{"compound": "CH3CH2O on Ru(0001) with 1.3 DMBD nm⁻² preadsorbed", "system": "1.59 nm² cell, dmbd: 2,3-dimethylbutadiene", "method": "rev-vdW-DF2", "nearest-neighbour O_ads–Ru_surf distance [angstrom]": 2.17, "max. C-H bond length (adsorbate) [angstrom]": 1.11, "length of the C–C bond in the adsorbed state [angstrom]": 1.51, "carbon–oxygen bond length in the adsorbate [angstrom]": 1.44}